DFT results

r2SCAN + transition-state theory with r2SCAN vibrations predicts that CuAl (space group C2/m) (stoichiometric crystal, cell with β = 125°) (remark: this method missed its lab check on diffusion in compounds; leaves out a mechanism that could be faster; a lower path may exist) has a pre-exponential term of the formula-unit diffusion coefficient for net transport in the c direction (not a tracer diffusivity) of 0.4 cm²/s.